Crystal & Symmetry & System & Theory & Remark & top zone-centre optical mode [cm^-1] \\
\hline
cubic USi3 & Pm-3m, no. 221 & (001) biaxial strain, ε = +0.5% & DFT-HSE06 & without LO-TO splitting & 319 \\
dhcp Al & P63/mmc & +2.25% biaxial strain in the (0001) plane & DFT-r2SCAN & without LO-TO splitting & 347 \\
TaNi2Al3 & P4/mmm & - & PET-OMat-S (machine-learned potential) & without LO-TO splitting & 342 \\
trigonal Hg3Cd3Se5Te & P3m1, no. 156 & - & Stillinger-Weber (force field) & without LO-TO splitting & 251 \\
rhombohedral ordered In0.5Ga0.5N & R-3m, no. 166 & - & DFT-PBEsol & without LO-TO splitting & 561 \\
rhombohedral AlCu4Ag2 & R3m, no. 160 & - & PET-OMat-S (machine-learned potential) & without LO-TO splitting & 291 \\
trigonal ordered Ta2V3Sn0.5Si0.5 & P-3m1, no. 164 & - & PET-OMat-S (machine-learned potential) & without LO-TO splitting & 407 \\
tetragonal Os2ScGe2 & I4/mmm, no. 139 & - & DFT-PBEsol & without LO-TO splitting & 312 \\